Simulation summary

r2SCAN meta-GGA gives an O atom (bonded to 1 In and 2 Ga; 3.81 Å from the defect) at interstitial H (charge -1; as a hydroxyl; nearest metals Ga at 2.3 Å, Ga at 2.8 Å, In at 3.3 Å, In at 3.3 Å and In at 3.6 Å) in melt-quenched amorphous InGaZnO4 (quench rate 270 K/ps) (remark: not checked against measurements; a learned potential made the glass; metals trap two of the electrons, and in HSE06 such forms are almost never as stable as charge +1; without the cell's charged background, about 0.2 eV higher per unit of positive charge; with the core hole its sign may differ) an initial-state O 1s binding-energy shift (relative to its element's mean in the defect-free film) of -0.27 eV and an initial-state O 1s binding-energy shift (relative to the same atom without the defect) of -0.04 eV.
r2SCAN meta-GGA gives an O atom (bonded to 2 In and 2 Ga; 3.67 Å from the defect) at an O vacancy holding two H (charge +2; as one H on metal and a hydroxyl; the missing O was bonded to 3 In and 1 Ga; nearest metals In at 2.1 Å, Ga at 2.1 Å, In at 2.4 Å, In at 2.6 Å and In at 3.3 Å) in In-Ga-O in the amorphous phase (In:Ga at. ratio 2:1) (remark: not checked against measurements; a learned potential made the glass; without the cell's charged background, about 0.2 eV higher per unit of positive charge; with the core hole its sign may differ) an initial-state O 1s binding-energy shift (relative to its element's mean in the defect-free film) of 0.52 eV and an initial-state O 1s binding-energy shift (relative to the same atom without the defect) of 0.12 eV.